Simulation summary

We ran ωB97M-V//ωB97X-D3(BJ) on gaseous CCl3O (name: trichloromethoxy radical) (remark: not checked against measurements) and found that its vertical ionization energy is 11.46 eV, its adiabatic ionization energy (the cation is in loosely held pieces) is 8.19 eV, its vertical electron affinity is 3.70 eV and its anion vertical detachment energy is 5.52 eV.
When adsorbed HCl on bare Ru(0001) (molecular adsorption, coverage 0.99 nm⁻²) is calculated with r2SCAN+rVV10 (remark: this method missed its lab check; at best metastable, as a reacted form is lower in r2SCAN+rVV10), the adsorption energy (negative if bound) is -0.46 eV.
When an excess oxygen atom in a-TiN (averaged over cells, tunneling neglected) is calculated with PBEsol + harmonic transition-state theory on rescaled r2SCAN geometries and vibrations (remark: not checked against measurements; a most stable site has a host atom moved to another place, and a lower one may have been missed; leaves out a cell with no converged saddle; for H in metallic glasses such barriers are mostly above the measured ones; a learned potential made the glass; may be off by several orders of magnitude), the log10 of the diffusivity in m²/s (25 °C) is -64.5, the log10 of the diffusivity in m²/s (100 °C) is -52.9 and the log10 of the diffusivity in m²/s (400 °C) is -32.4.
When BaHg2Tl2 [P4_2/mnm, #136] (after r2SCAN structural relaxation) is calculated with r2SCAN, the mean Fermi velocity is 5.01 ×10⁵ m/s.